gaseous tBu, name: tert-butyl radical by binary-encounter-Bethe (BEB) theory on G0W0 levels//ωB97X-D3(BJ) (remark: not checked against measurements) -> ⟨σ_ion v⟩ for Maxwellian electrons at kT_e = 2 eV 4.3e-16 m³/s, ⟨σ_ion v⟩ for Maxwellian electrons at kT_e = 3 eV 2.7e-15 m³/s, ⟨σ_ion v⟩ for Maxwellian electrons at kT_e = 5 eV 1.6e-14 m³/s, ⟨σ_ion v⟩ for Maxwellian electrons at kT_e = 10 eV 8.3e-14 m³/s
gaseous TiCl(OMe)2, name: chlorodimethoxotitanium by binary-encounter-Bethe (BEB) theory on G0W0 levels//ωB97X-D3(BJ) (remark: not checked against measurements) -> ⟨σ_ion v⟩ for Maxwellian electrons at kT_e = 2 eV 4.2e-16 m³/s, ⟨σ_ion v⟩ for Maxwellian electrons at kT_e = 3 eV 3.4e-15 m³/s, ⟨σ_ion v⟩ for Maxwellian electrons at kT_e = 5 eV 2.2e-14 m³/s, ⟨σ_ion v⟩ for Maxwellian electrons at kT_e = 10 eV 1.1e-13 m³/s
gaseous MoF2Cl4, name: tetrachlorodifluoromolybdenum by binary-encounter-Bethe (BEB) theory on G0W0 levels//ωB97X-D3(BJ) (remark: not checked against measurements) -> ⟨σ_ion v⟩ for Maxwellian electrons at kT_e = 2 eV 2.8e-16 m³/s, ⟨σ_ion v⟩ for Maxwellian electrons at kT_e = 3 eV 2.9e-15 m³/s, ⟨σ_ion v⟩ for Maxwellian electrons at kT_e = 5 eV 2.3e-14 m³/s, ⟨σ_ion v⟩ for Maxwellian electrons at kT_e = 10 eV 1.3e-13 m³/s
gaseous ScCl2(OSiMe3), name: dichloro(trimethylsiloxo)scandium by binary-encounter-Bethe (BEB) theory on Hartree-Fock orbitals with an ωB97M-V threshold (remark: not checked against measurements) -> ⟨σ_ion v⟩ for Maxwellian electrons at kT_e = 2 eV 3.6e-16 m³/s, ⟨σ_ion v⟩ for Maxwellian electrons at kT_e = 3 eV 3.5e-15 m³/s, ⟨σ_ion v⟩ for Maxwellian electrons at kT_e = 5 eV 2.6e-14 m³/s, ⟨σ_ion v⟩ for Maxwellian electrons at kT_e = 10 eV 1.5e-13 m³/s
gaseous Bi(NH2), name: amidobismuth by binary-encounter-Bethe (BEB) theory on G0W0 levels//ωB97X-D3(BJ) (remark: not checked against measurements) -> ⟨σ_ion v⟩ for Maxwellian electrons at kT_e = 2 eV 9.3e-16 m³/s, ⟨σ_ion v⟩ for Maxwellian electrons at kT_e = 3 eV 4.9e-15 m³/s, ⟨σ_ion v⟩ for Maxwellian electrons at kT_e = 5 eV 2.2e-14 m³/s, ⟨σ_ion v⟩ for Maxwellian electrons at kT_e = 10 eV 8.1e-14 m³/s
gaseous La(NMe2)2(OH), name: bis(dimethylamido)(hydroxo)lanthanum by binary-encounter-Bethe (BEB) theory on G0W0 levels//ωB97X-D3(BJ) (remark: not checked against measurements) -> ⟨σ_ion v⟩ for Maxwellian electrons at kT_e = 2 eV 1.5e-15 m³/s, ⟨σ_ion v⟩ for Maxwellian electrons at kT_e = 3 eV 8.6e-15 m³/s, ⟨σ_ion v⟩ for Maxwellian electrons at kT_e = 5 eV 4.5e-14 m³/s, ⟨σ_ion v⟩ for Maxwellian electrons at kT_e = 10 eV 2e-13 m³/s
gaseous Hf(NHtBu)(OMe)3, name: (tert-butylamido)trimethoxohafnium by binary-encounter-Bethe (BEB) theory on Hartree-Fock orbitals with an ωB97M-V threshold (remark: not checked against measurements) -> ⟨σ_ion v⟩ for Maxwellian electrons at kT_e = 2 eV 6.3e-16 m³/s, ⟨σ_ion v⟩ for Maxwellian electrons at kT_e = 3 eV 4.9e-15 m³/s, ⟨σ_ion v⟩ for Maxwellian electrons at kT_e = 5 eV 3.3e-14 m³/s, ⟨σ_ion v⟩ for Maxwellian electrons at kT_e = 10 eV 1.8e-13 m³/s
gaseous InF(NH2), name: amidofluoroindium by binary-encounter-Bethe (BEB) theory on G0W0 levels//ωB97X-D3(BJ) (remark: not checked against measurements) -> ⟨σ_ion v⟩ for Maxwellian electrons at kT_e = 2 eV 2.4e-16 m³/s, ⟨σ_ion v⟩ for Maxwellian electrons at kT_e = 3 eV 1.7e-15 m³/s, ⟨σ_ion v⟩ for Maxwellian electrons at kT_e = 5 eV 1.1e-14 m³/s, ⟨σ_ion v⟩ for Maxwellian electrons at kT_e = 10 eV 5.4e-14 m³/s